According to MACE-MPA-0 (machine-learned potential), MoAg (Cmmm) (-2% biaxial strain in the (100) plane) (remark: without LO-TO splitting) has a maximum zone-center phonon frequency (no LO-TO splitting) of 182 1/cm.
At the PBEsol level, MnNiRhSn (No. 216) shows a unit-cell edge length a of 6.106 Å, a density ρ of 9.782 g/cm³, a mean nearest-neighbour (NN) spacing of 2.644 Å, a shortest Sn–neighbor distance in the first coordination shell of 2.644 Å and a longest Sn bond length in the first coordination shell of 2.644 Å.
According to MACE-MPA-0 (machine-learned potential), AlGa2InS6 (No. 146) has an average volume per atom of 19 Å³/atom.
At the PET-OMAD-S+D3(BJ) (machine-learned potential) level, CaSe4Sr3 (No. 65) (-2.4% (001) biaxial strain) shows an energy relative to the unstrained structure of 10.17 meV atom⁻¹ and an average in-plane stress (tensile positive) of -2.572 GPa.
According to GFN1-xTB (tight binding), GeSi2Sn5 (No. 8) (remark: without LO-TO splitting) has a maximum zone-center phonon frequency (no LO-TO splitting) of 348 1/cm.
At the r2SCAN level, L12 FeNi3 (No. 221) (remark: doubtful: it includes the strain energy of another functional's geometry) shows an enthalpy of formation of -0.1 eV/atom.
At the PBEsol level, Ga2GeO6Zn (No. 87) shows a unit-cell edge length a of 5.659 Å, a unit-cell parameter c of 6.782 Å, a density ρ of 5.711 g/cm³ and a mean nearest-neighbour (NN) spacing of 1.880 Å.
At the PET-MAD-S 1.6 (machine-learned potential) level, Hf2Zn (I4/mmm) shows a K0 of 105 GPa.